First-principles data

- Be2NiO3 (P42/mmc): r²SCAN ε∞ (r2SCAN) 4.52
- ZrPd2 (I4/mmm), (001) surface plane: r²SCAN vacuum work function 4.49 eV
- Tl2BiSb (Fm-3m): r2SCAN, from the Fermi surface average plasma frequency 7.99 eV
- KCuAl2Te4 (I41/acd): r²SCAN net magnetization 0.00 μB per atom
- Ag2AuSn5P6 (P-3m1): r²SCAN shear elastic modulus 29 GPa, modulus of elasticity in tension 78 GPa
- ZnIn2Ga2O7 (P63mc): GGA-PBEsol shear elastic modulus 66 GPa, modulus of elasticity in tension 175 GPa
- BaIr2P2 (P3221): r²SCAN D_calc 9.90 g/cc, E_coh 5.60 eV per atom
- HgGa2SiSb4 (I-42m): HSE calculated Eg^dir 0.47 eV